DFT results

Crystal & Space group & Case & Functional & Cell length a [Å] & c [Å] & Average distance from the impurity site to the 8 nearest atoms [Å] & Atomic volume change ΔΩ/Ω0 [%] \\
\hline
InPaRu2 & I4/mmm, tetragonal & Sn(In) center, 12.5% Sn doping, -0.8% biaxial strain in the (001) plane & DFT (PBEsol) & 4.630 & 6.741 & 2.835 & 0.581 \\